Calculated properties

At the DFT-r2SCAN level, a Zn atom (neighbours O at 1.96, 2.01, 2.02 and 2.03 Å; nearest metal Zn at 2.80 Å; 5.07 Å from the defect) at an O vacancy holding one H (charge 0; as H on metal; the missing O was bonded to 1 In, 1 Ga and 1 Zn; nearest metals In at 1.8 Å, Zn at 2.0 Å, Ga at 2.3 Å, In at 3.7 Å and Zn at 4.1 Å) in reduced-density amorphous InGaZnO₄ (ρ = 4.75 g cm⁻³) (remark: a learned potential made the glass; this form is never the stable one in HSE06) shows a net s spin on the atom (in its PAW sphere) of 0.002 electrons, a net p spin on the atom (in its PAW sphere) of 0.002 electrons and a net d spin on the atom (in its PAW sphere) of 0.002 electrons.